## SrY₂F₈ (strontium yttrium fluoride) [P4/mmm, No. 123]
SevenNet-l3i5 (machine-learned potential) results
isotropic shear modulus μ (Hill approximation): 37.28 GPa
isotropic Young's modulus in the Voigt–Reuss–Hill (VRH) scheme: 94.86 GPa
c11: 148.2 GPa
c12: 49.81 GPa
c13: 33.33 GPa
c33: 107.1 GPa

## NaBaLaBr₆ (sodium barium lanthanum bromide) [P3, No. 143]
r2SCAN meta-GGA results
isotropic shear modulus μ (Hill approximation): 13.80 GPa
isotropic Young's modulus in the Voigt–Reuss–Hill (VRH) scheme: 35.95 GPa
c11: 45.17 GPa
c12: 20.06 GPa
c13: 25.03 GPa

## CdPtPd₂ intermetallic [P4/mmm, No. 123]
PET-OMat-S (machine-learned potential) results
isotropic shear modulus μ (Hill approximation): 40.43 GPa
isotropic Young's modulus in the Voigt–Reuss–Hill (VRH) scheme: 111.4 GPa
c11: 187.2 GPa
c12: 127.4 GPa
c13: 142.8 GPa
c33: 171.3 GPa

## Hf₂Zr₄FeSn₂ intermetallic [Amm2, No. 38]
MACE-MPA-0 (machine-learned potential) results
remark: doubtful: it relaxed to a cell whose proportions differ from the given one's by over 8%
isotropic shear modulus μ (Hill approximation): 45.82 GPa
isotropic Young's modulus in the Voigt–Reuss–Hill (VRH) scheme: 120.2 GPa
VRH Poisson's ratio: 0.311
polycrystalline P-wave velocity: 4.332 km s⁻¹
S-wave velocity of the polycrystalline material: 2.268 km s⁻¹
θ_D from the mean sound velocity: 273.6 K